Calculated properties

At the DFT-r2SCAN level, the Σ57 (445)[1-10] symmetric tilt grain boundary in fcc Ir (remark: not checked against measurements) shows a W_sep (to plain, relaxed crystal faces) of 3.97 J m⁻² and a single-crystal cleavage work parallel to the boundary planes of 5.42 J m⁻².